| compound | case | method | result |
|---|---|---|---|
| the first intermediate in the aqueous cleavage of the Ge-N bond of GeF3-NH2 (a cluster model of the oxidised surface of a nitride of Ge) by F⁻ | 3 further explicit waters, etchant at 1 mol/L, associative path; at this point: adduct | B3LYP-D4/C-PCM | distance between the central Ge and the leaving N 1.810 angstrom; new Ge–O bond length 1.931 angstrom; angle θ between the newly formed bond and the bond to the leaving group (LG) 92 deg |
| gaseous Ge(hmds)(OH)⁺ | doublet, cation of: (bis(trimethylsilyl)amido)(hydroxo)germanium | ωB97X-D3(BJ) | R_Ge–N 1.947 angstrom; R_Ge–O 1.767 angstrom; N–Ge–O angle 92 deg |